Computed values

Crystal & Symmetry & Method & Remark & Result \\
\hline
Cs2UO2Cl4 & C2/m & r²SCAN+rVV10 & - & energy of formation -2.59 eV/atom \\
AsTeTl$_{5}$ & P2$_{1}$/m & r²SCAN+rVV10 & - & energy of formation -0.12 eV/atom \\
Cs$_{2}$Pb$_{2}$Te$_{6}$U & C2/m & r²SCAN+SOC & - & valence spin splitting 0.00 meV; valence spin splitting coefficient α 0.00 eV Å; conduction spin splitting 0.00 meV; conduction spin splitting coefficient α 0.00 eV Å \\
Cl$_{6}$NaRhTl$_{2}$ & Fm$\bar{3}$m & HSE & - & computed band gap 2.91 eV \\
O$_{4}$PuSr & C2/m & r²SCAN & - & elastic constant (C44) 86.0 GPa; elastic constant (C55) 83.8 GPa; elastic constant (C66) 10.2 GPa; elastic constant (C15) -6.8 GPa; elastic constant (C25) 4.1 GPa; elastic constant (C35) -9.1 GPa \\
AuBi$_{4}$Pd$_{3}$Sr$_{2}$ & P$\bar{4}$m2 & r²SCAN+rVV10 & - & mean Bader basin volume (Sr) 20.8 Å³; mean Bader basin volume (Pd) 24.2 Å³; mean Bader basin volume (Au) 26.5 Å³; mean Bader basin volume (Bi) 29.0 Å³ \\
Ag$_{2}$CoCr$_{2}$S$_{6}$ & C2/m & r²SCAN & - & spin polarisation of current 93 % \\
Au4InGeSb2 & Fmmm & r²SCAN & - & electrons per atom (filled shells, Sb 5p) 3.4; band centre from the Fermi level (filled shells, Sb 5p) -3.58 eV \\
Cu$_{2}$Te$_{4}$ThTl$_{2}$ & C2/m & r²SCAN+rVV10 & - & nearest neighbours (Cu–Te) 2.64 Å; nearest neighbours (Th–Te) 3.11 Å; nearest neighbours (Tl–Te) 3.39 Å \\
In$_{6}$O$_{12}$Te & R$\bar{3}$ & r²SCAN & - & electrons per atom (filled shells, Te 5p) 1.3; band centre from the valence band top (filled shells, Te 5p) -5.05 eV; electrons per atom (filled shells, O 2p) 4.9; band centre from the valence band top (filled shells, O 2p) -1.97 eV \\
HfIn$_{6}$Sc & P4/mmm & r²SCAN & - & states at Fermi level with spin-orbit coupling 0.31 per eV per atom \\
C$_{4}$H$_{6}$O$_{6}$ & P2$_{1}$ & r²SCAN+rVV10 & - & gap slope with pressure -66.4 meV/GPa; computed gap slope with log volume 1.29 eV; computed least direct gap slope with log volume 1.20 eV; hydrostatic bulk modulus 19.4 GPa \\
CN$_{2}$NdO$_{2}$Pr & P3m1 & r²SCAN shifted to the HSE06 gap & 4f levels left out & onset of direct absorption at 1 per μm 5.35 eV; computed onset above band gap 0.41 eV; onset of direct absorption at 10 per μm 5.74 eV; direct absorption at 589 nm 0.00 per μm; efficiency of an ideal solar cell 0.5 μm thick by direct absorption 0.0 % \\
C30H18O6 & P-1 & r²SCAN+rVV10 & - & electron density of states mass 4.8 m_e; effective density of conduction states at 300 K 2.6e+20 per cm³; distance to the next conduction band 0.22 eV; hole mass 1.5 m_e; hole density of states mass 3.8 m_e; effective density of valence states at 300 K 1.9e+20 per cm³ \\
GeOPtSc$_{4}$ & Cmcm & r²SCAN & - & mean Bader basin volume (Sc) 11.3 Å³; mean Bader basin volume (Pt) 35.6 Å³; mean Bader basin volume (Ge) 32.8 Å³; mean Bader basin volume (O) 11.6 Å³ \\
CsYInSe3 & P21/m & r²SCAN+rVV10 & - & electrons per atom (filled shells, Se 4p) 4.7; band centre from the Fermi level (filled shells, Se 4p) -1.96 eV \\